Computed values

Vacancy-mediated migration of Cd in hexagonal Ti2AlN (No. 194) (on Al's site, paired with a vacancy of Al) was studied in DFT (r2SCAN), where its m_Cd at the TS equals 0 μB, its relaxation volume ΔV_rel at the transition state equals 7.1 Å^3, its closest Cd-Ti contact in the saddle-point configuration equals 2.85 Å and its closest Cd-Al contact in the saddle-point configuration equals 2.98 Å.